Simulation summary

Calculations on Br₆Li₃Lu (space group C2) with HISS yield a calculated width of the largest electronic gap close to E_F of 6.419 eV and a calculated energy separation between the highest filled and lowest empty states of 6.419 eV.

With DFT (LDA), we obtain for an In₄Rh(001) slab (space group P4/mmm) (12.0 Å thick film) (remark: doubtful) a mean density of states in a window of roughly ±0.2 eV centred on E_F of 0.490 states/eV per atom.

With hybrid DFT (HSE06), we obtain for a carbon dopant on an oxygen site (next to 4 Gd) in pyrochlore gadolinium stannate (1 of 28 replaced) a calculated energy separation between the highest filled and lowest empty states of 0.000 eV, a net spin magnetic moment per cell of 58 μ_B and a maximum spin magnetic moment on a single atom of 6.888 μ_B.

Calculations on the (110) surface of PtPdCu2 (space group Fm-3m) (8.4 Å film) with DFT-PBEsol yield a calculated E_gap of 0.00 eV.

With DFT (r2SCAN), we obtain for neutral antisite carbon on the zinc sublattice in C₂N₄SrZn (space group P2₁/m) (cell size N_atoms = 32) a calculated width of the largest electronic gap close to E_F of 2.180 eV and a calculated energy separation between the highest filled and lowest empty states of 2.180 eV.

With DFT (LDA), we obtain for a hafnium oxide(100) slab (space group C2/m) (5.2 Å thick film) (remark: doubtful: it includes the strain energy of another functional's geometry) a specific surface energy of 1.27 J/m2.

Calculations on K2NbCl6 (space group P-3m1) with DFT (LDA) yield a mean density of states in a window of roughly ±0.4 eV centred on E_F of 0.719 states/eV per atom.

With DFT-PBEsol, we obtain for neutral interstitial tellurium in Cd₃Se₂Te₂Zn (space group Pmm2) (32-atom supercell, elemental reference states) a ΔE_f of 1.58 eV.

Calculations on a neutral In interstitial in In5GaS8 (space group I-4) (28-atom cell, from the pure elements) with rev-vdW-DF2 (remark: doubtful: it includes the strain energy of another functional's geometry) yield a ΔE_f of 0.92 eV.

With DFT (r2SCAN), we obtain for a neutral missing calcium atom in Ag₂CaMg₄ (space group P4₂/mnm) (28-atom supercell, elemental reference states) a ΔE_f of 2.58 eV.

Calculations on ordered Ba₀.₈₇₅Sr₀.₁₂₅S (space group P6̄m2) with hybrid DFT (HSE06) yield a calculated E_gap of 2.86 eV.

Calculations on Cu substituting for Si in Mg2SiO4 (space group P-3m1) (1 in 6) with DFT (r2SCAN) yield a net spin magnetic moment per cell of 3 μ_B and a maximum spin magnetic moment on a single atom of 1.040 μ_B.

With PET-OMat-S (machine-learned potential), we obtain for Mo₄NbW₂ (space group Fmmm) a Voigt–Reuss–Hill shear modulus of 107.6 GPa, a VRH Young's modulus of 282.2 GPa, a ν_H of 0.311, a speed of sound (longitudinal, polycrystalline) of 5.641 km s⁻¹, a transverse elastic wave velocity in the polycrystal of 2.952 km s⁻¹ and a Debye temperature (elastic) of 388.3 K.

With rVV10, we obtain for an iridium dopant on a silicon site (site 2 of 2) in silicon diselenide (space group P2₁/c) (1 of 8 replaced) a substitution energy E_sub of 2.19 eV.

Calculations on the (100) surface of WMoCr (space group P4/nmm) (9.1 Å film) with DFT (r2SCAN) yield a vacuum work function of 4.04 eV.

Calculations on a HfIn₂(001) slab (space group I4₁/amd) (6.7 Å thick film) with r²SCAN+SOC yield a calculated E_gap of 0.00 eV.

With rev-vdW-DF2, we obtain for neutral interstitial zirconium in Hf₂S₄Se₂Zr (space group P3̄m1) (36-atom supercell, elemental reference states) (remark: doubtful) a ΔE_f of -1.97 eV.

With hybrid DFT (HSE06), we obtain for an AgAlCo₂(112̄0) slab (space group P3m1) (4.0 Å thick film) (remark: doubtful: it includes the strain energy of another functional's geometry) a specific surface energy of 1.43 J/m2.

Calculations on AgBr₆Cs₂Cu (space group I4/mmm) with HISS+SOC yield a calculated minimum direct band gap of 0.984 eV.

With DFT (r2SCAN), we obtain for a carbon dopant on a phosphorus site in CoPTa₄ (space group P4/mcc) (1 of 4 replaced) a mean density of states in a window of roughly ±0.4 eV centred on E_F of 0.688 states/eV per atom.

With hybrid DFT (HSE06), we obtain for the (001) surface of CaCo4In6 (space group I-42m) (14.3 Å film) a total magnetic moment per atom of 0.70 Bohr magnetons per atom.

With PET-OMat-S (machine-learned potential), we obtain for a neutral H interstitial in Hf3Ti2N5 (space group I4/mmm) (50-atom cell, from the pure elements) a ΔE_f of 1.65 eV.

Calculations on an Ag₂AuIn(100) slab (space group I4̄m2) (8.3 Å thick film) with HISS yield a calculated E_gap of 0.00 eV.

With DFT-PBEsol, we obtain for Sc substituting for Zn in ZnWO4 (space group P2/c) (25% Sc) (remark: doubtful: the moment doesn't fit the electron count, so bands are partly filled on this k-mesh) a calculated width of the largest electronic gap close to E_F of 3.066 eV and a calculated energy separation between the highest filled and lowest empty states of 0.000 eV.

With hybrid DFT (HSE06), we obtain for Al substituting for Zn in CaZnF5 (space group C2/c) (1 in 4) a mean density of states in a window of roughly ±0.4 eV centred on E_F of 0.272 states/eV per atom.

Calculations on an iridium dopant on a cobalt site (14-fold site) in rhombohedral Co₁₇Y₂ (1 of 34 replaced) with DFT-PBEsol yield a mean density of states in a window of roughly ±0.4 eV centred on E_F of 1.151 states/eV per atom, a spin polarisation of the electronic states near the Fermi level of -60.57 %, a net spin magnetic moment per cell of 49.51 μ_B and a maximum spin magnetic moment on a single atom of 1.686 μ_B.

With BEEF-vdW, we obtain for B₂CNi₂Sm (space group I4/mmm) a calculated E_gap of 0.00 eV.

Calculations on Au substituting for Ni (site 2 of 3) in PdNi6 (space group I4/mmm) (1 in 30) with DFT (r2SCAN) yield a substitution energy E_sub of 0.48 eV.

Calculations on Pd₂PtYb (space group P4/mmm) with DFT (r2SCAN) (remark: doubtful) yield a mean density of states in a window of roughly ±0.4 eV centred on E_F of 4.351 states/eV per atom, a Voigt–Reuss–Hill shear modulus of 54.95 GPa, a VRH Young's modulus of 146.4 GPa, a ν_H of 0.332, a speed of sound (longitudinal, polycrystalline) of 3.918 km s⁻¹ and a transverse elastic wave velocity in the polycrystal of 1.963 km s⁻¹.

With rVV10, we obtain for a sheet of NbF4 (space group I4/mmm) (1 layer) a cleavage energy E_cl of 0.41 J/m2.

With DFT-PBEsol, we obtain for Cl₂ILi₂Tl (space group I4̄2m) a calculated E_gap of 2.99 eV.

Calculations on CoGeU (space group Pnma) with DFT (r2SCAN) (remark: doubtful: it includes the strain energy of another functional's geometry) yield an E_f of -0.37 eV atom⁻¹.